Calculated properties

Calculations on Li3TaO4 in P2/c with r2SCAN yield a total magnetic moment per atom of 0.0 Bohr magnetons per atom. With PBE, we obtain for ScCo2 in P63/mmc a total magnetic moment per atom of 0.6 Bohr magnetons per atom. With r2SCAN+U, we obtain for Rb2ScTiCl6 in P-3m1 a total magnetic moment per atom of 0.0 Bohr magnetons per atom. With r2SCAN, we obtain for MnInGaS4 in P3m1 a total magnetic moment per atom of 0.0 Bohr magnetons per atom.